With PBE0-D3(BJ)//ωB97X-D3(BJ), we obtain for gaseous Ge(OH)⁻ (triplet, anion of: hydroxogermanium) (remark: the singlet is spin-contaminated, so the true gap is probably about twice this) an electronic energy of the singlet relative to the triplet of 0.20 eV.